We ran r²SCAN, from the Fermi surface on CsCaLaNi6P6 in P4/nmm, #129 and found that its average plasma frequency is 3.69 eV. When half-Heusler ZrPdPb in F-43m, #216 (temperature: 300) is calculated with r2SCAN, the lattice contribution to the c-axis thermal conductivity at 300 K from Boltzmann transport theory at the r2SCAN level is 10.04 W/(m K).